AuCl (space group Ibam) by hybrid DFT (HSE06) => calculated energy gap 2.95 eV
monoclinic BiAu₃O₂Br₂ (space group C2/m) by r²SCAN+rVV10 => calculated energy gap 1.08 eV